Simulation summary

Within DFT (PBEsol), Ge substituting for Si in Cr2SiO4 (Fdd2) (1 in 4) is found to have a total spin moment per cell of 0.000 μB and a maximum local spin moment of 3.550 μB.
Within r2SCAN meta-GGA, the (11-20) wurtzite indium arsenide surface (P63mc) (6.4 Å film) is found to have an E_vac − E_CBM of 4.1 eV. As measured, InAs (F-43m) has an electron affinity of 4.9 eV (300 K).
Within DFT (PBEsol), a neutral N vacancy in willemite-II Si3N4 (I-43d) (56-atom cell, N-rich) is found to have a ΔEf of 5.5 eV.
Within DFT (PBE), cubic ordered PbSe0.25S0.75 (Pm-3m) is found to have a theoretical Eg of 0.4 eV.
Within HSE06 hybrid DFT, the (11-20) trigonal Sn2GeSTe2 surface (P3m1) (4.2 Å film) is found to have an E_vac − E_CBM of 3.5 eV.
Within DFT (PBEsol), trigonal AuAlTe2 (P3m1) is found to have a formation enthalpy of -0.1 eV/atom.
V_Al× (site 1 of 2) in monoclinic InGaAlN3 (Cm) (24-atom cell) was studied in DFT (PBE), where its mean outward relaxation of the nearest neighbours around the defect equals 0.296 Å and its largest host-atom relaxation distance equals 0.383 Å.
Within PBE+D3(BJ), the (0001) hexagonal lithium bismuthide surface (P63/mmc) (16.9 Å film) is found to have an E_vac − E_CBM of 2.5 eV.